Calculated properties

- Y3AsS2 (P-3m1), (11-20) surface, 7.9 Å film: GGA-PBEsol surface energy 1.27 J/m²
- HgSnS2 (P-1), (100) surface plane, 7.5 Å film: HSE (remark: doubtful: it includes the strain energy of another functional's geometry) surface energy 0.12 J/m²
- BiScSe3 (P2_1/m), (100) surface plane, 13.0 Å film: LDA (remark: doubtful: it includes the strain energy of another functional's geometry) surface energy 0.68 J/m²
- Mo6W3V2Nb (Cmmm), (010) surface plane, 4.7 Å film: GGA-PBEsol surface energy 3.84 J/m²
- Sn2AgAu (P2_1/m), (001) surface plane, 7.0 Å film: vdW-DF (remark: doubtful: it includes the strain energy of another functional's geometry) surface energy 0.51 J/m²
- IrCo2Al (P4/mmm), (110) surface, 3.7 Å film: GGA-PBEsol surface energy 2.66 J/m²
- MgY2HfO6 (P21/c), (010) surface, 5.7 Å film: r²SCAN surface energy 1.50 J/m²
- Pd3Np (P6_3/mmc), (0001) surface plane, 7.1 Å film: GGA-PBEsol surface energy 1.52 J/m²
- silver chloride (AgCl) (P4_2/mnm), (100) surface plane, 3.5 Å film: HSE (remark: doubtful: it includes the strain energy of another functional's geometry) surface energy 0.06 J/m²
- B3N2P (I-4m2), (100) surface plane, 5.5 Å film: GGA-PBEsol surface energy 1.49 J/m²
- Mo2WTaC4 (P3m1), (11-20) surface plane, 5.8 Å film: r²SCAN surface energy 3.46 J/m²
- Sn2Ga3PtY3 (P-62m), (10-10) surface plane, 18.8 Å film: GGA-PBEsol surface energy 0.84 J/m²
- Al3GaBAs5 (Imm2), (100) surface plane, 3.9 Å film: r²SCAN (remark: doubtful: it includes the strain energy of another functional's geometry) surface energy 0.63 J/m²
- Sn2BaO3 (Imma), (001) surface plane, 10.3 Å film: HSE (remark: doubtful: it includes the strain energy of another functional's geometry) surface energy 0.21 J/m²
- Ga4Sc2La (Immm), (010) surface plane, 8.3 Å film: vdW-DF-C09 (remark: doubtful: it includes the strain energy of another functional's geometry) surface energy 1.62 J/m²
- Zn2ZrY (Fm-3m), (110) surface plane, 7.2 Å film: GGA-PBEsol surface energy 1.40 J/m²